Computed values

- trigonal In5GaTe4Se2 [P3m1, #156], neutral missing Te atom (site 4 of 4), 36-atom host supercell, chemical potentials taken from the elemental phases: r2SCAN meta-GGA formation enthalpy 1.31 eV
- orthorhombic WMoSeTe3 [Pmm2, #25], neutral antisite Te on the W sublattice (next to 6 Te), 24-atom host supercell, chemical potentials taken from the elemental phases: optB88-vdW (remark: doubtful: it includes the strain energy of another functional's geometry) formation enthalpy 2.77 eV
- tetragonal Ti2NbPd [P4/mmm, #123], neutral missing Nb atom, 32-atom host supercell, chemical potentials taken from the elemental phases: HSE06 hybrid DFT (remark: doubtful: it includes the strain energy of another functional's geometry) formation enthalpy 2.84 eV
- orthorhombic GaAl7As8 [Amm2, #38], neutral missing As atom (site 3 of 5), 64-atom host supercell, chemical potentials taken from the elemental phases: DFT (PBEsol) formation enthalpy 3.99 eV
- monoclinic Y4PtGa3 [Cm, #8], neutral antisite Pt on the Y sublattice (next to 5 Ga and 2 Pt), 32-atom host supercell, chemical potentials taken from the elemental phases: DFT (PBEsol) (remark: doubtful: it relaxed to a cell whose proportions differ from the given one's by over 8%) formation enthalpy 0.78 eV
- orthorhombic AuAg5In2 [Pbam, #55], neutral missing Au atom, 32-atom host supercell, chemical potentials taken from the elemental phases: mBEEF (remark: doubtful: it includes the strain energy of another functional's geometry) formation enthalpy 0.74 eV
- cubic MgIrRhAl [F-43m, #216], neutral missing Al atom, 32-atom host supercell, chemical potentials taken from the elemental phases: PET-MAD-S 1.6 (machine-learned potential) formation enthalpy 5.25 eV
- Pu2O2S [P-3m1], neutral S vacancy, 30-atom cell, from the pure elements: DFT (PBEsol) formation enthalpy 4.05 eV
- NpS [Fm-3m], neutral S interstitial, 32-atom cell, S-rich: rMS-RPBEl (remark: doubtful: it includes the strain energy of another functional's geometry) formation enthalpy 1.61 eV
- cubic PtBiSb [P213, #198], neutral antisite Pt on the Bi sublattice, 24-atom host supercell, chemical potentials taken from the elemental phases: PET-MAD-S 1.6 (machine-learned potential) formation enthalpy 1.57 eV
- trigonal Zr3TiC2Sn2 [P3m1, #156], neutral missing Zr atom (site 2 of 3), 32-atom host supercell, chemical potentials taken from the elemental phases: DFT (PBEsol) formation enthalpy 4.47 eV
- tetragonal Ta3W2 [I4/mmm, #139], neutral missing Ta atom (8-fold site), 25-atom supercell, W-rich conditions: r2SCAN meta-GGA formation enthalpy 5.13 eV
- monoclinic digallium pentatelluride [C2/m, #12], neutral missing Te atom (4-fold site), 35-atom supercell, Te-rich conditions: DFT-LDA (remark: doubtful: it includes the strain energy of another functional's geometry) formation enthalpy 1.75 eV
- orthorhombic Ta2NbVO10 [Amm2, #38], neutral missing O atom (site 2 of 6), 28-atom host supercell, chemical potentials taken from the elemental phases: OFR2 (remark: doubtful: it includes the strain energy of another functional's geometry) formation enthalpy 4.23 eV
- tetragonal Y2InSn2 [P4/mbm, #127], neutral antisite Y on the In sublattice, 30-atom host supercell, chemical potentials taken from the elemental phases: DFT (PBEsol) (remark: doubtful: a reported test of magnetic order or of stability may not show what is said of it) formation enthalpy -1.21 eV
- tetragonal RuCo3CuAl3 [P4mm, #99], neutral missing Al atom (next to 9 Al, 1 Co and 4 Ru), 32-atom host supercell, chemical potentials taken from the elemental phases: r²SCAN+rVV10 (remark: doubtful: it includes the strain energy of another functional's geometry) formation enthalpy 2.98 eV
- monoclinic Cd2Zn2S3Se [P2, #3], neutral missing Se atom, 32-atom host supercell, chemical potentials taken from the elemental phases: DFT (PBEsol) formation enthalpy 2.74 eV
- tetragonal Ti2Ta5 [I4/mmm, #139], neutral C interstitial, 35-atom supercell, Ta-rich conditions: r²SCAN+D3(BJ) (remark: doubtful: the cell's symmetry or starting geometry may have kept it from a lower structure) formation enthalpy -0.63 eV
- orthorhombic Zn3S2Te [Imm2, #44], neutral missing Te atom, 30-atom host supercell, chemical potentials taken from the elemental phases: r2SCAN meta-GGA formation enthalpy 2.72 eV
- orthorhombic RaAg2SnS4 [I222, #23], neutral missing Sn atom, 32-atom host supercell, chemical potentials taken from the elemental phases: DFT (PBEsol) (remark: doubtful) formation enthalpy 5.00 eV
- rock-salt tin arsenide, neutral missing As atom, 32-atom supercell, Sn-rich conditions: r2SCAN meta-GGA (remark: doubtful) formation enthalpy 1.11 eV
- rhombohedral RhPt3Sb8 [R-3, #148], neutral missing Sb atom (next to 3 Pt and 1 Sb), 24-atom host supercell, chemical potentials taken from the elemental phases: WC formation enthalpy 2.94 eV
- orthorhombic MgCdZn2Se4 [Pmm2, #25], neutral native Se interstitial, 32-atom host supercell, chemical potentials taken from the elemental phases: MACE-MPA-0 (machine-learned potential) formation enthalpy 1.33 eV
- trigonal TiMo3Se2Te6 [P3m1, #156], neutral missing Mo atom (site 3 of 3), 36-atom host supercell, chemical potentials taken from the elemental phases: rev-vdW-DF2 formation enthalpy 3.19 eV
- Ta2TiC2Si [I4mm], neutral Si vacancy, 30-atom cell, from the pure elements: r2SCAN meta-GGA formation enthalpy 1.39 eV
- tetragonal BaPtAl6 [P4/mmm, #123], neutral native Pt interstitial, 32-atom host supercell, chemical potentials taken from the elemental phases: DFT (PBEsol) formation enthalpy -0.98 eV
- trigonal Ga2Al2AsSb3 [P3m1, #156], neutral missing Sb atom (next to 1 Al and 3 Ga), 32-atom host supercell, chemical potentials taken from the elemental phases: optPBE-vdW (remark: doubtful: it includes the strain energy of another functional's geometry) formation enthalpy 2.31 eV
- monoclinic In2Ga4PAs5 [Cm, #8], neutral missing As atom (site 3 of 5), 36-atom host supercell, chemical potentials taken from the elemental phases: r2SCAN meta-GGA formation enthalpy 3.90 eV
- tetragonal Y4InSe3 [I4/mmm, #139], neutral missing In atom, 32-atom host supercell, chemical potentials taken from the elemental phases: DFT (PBEsol) formation enthalpy 1.59 eV
- trigonal Hf3TiSSe7 [P3m1, #156], neutral missing Se atom (site 2 of 7), 36-atom host supercell, chemical potentials taken from the elemental phases: r²SCAN+D3(BJ) formation enthalpy 4.06 eV
- tetragonal Sc4AuGa3 [P4/mmm, #123], neutral antisite Au on the Ga sublattice (site 1 of 2), 32-atom host supercell, chemical potentials taken from the elemental phases: DFT (PBEsol) (remark: doubtful) formation enthalpy -0.38 eV
- tetragonal CaYPt2 [P4/mmm, #123], neutral antisite Y on the Pt sublattice, 32-atom host supercell, chemical potentials taken from the elemental phases: DFT (PBEsol) (remark: doubtful) formation enthalpy 2.77 eV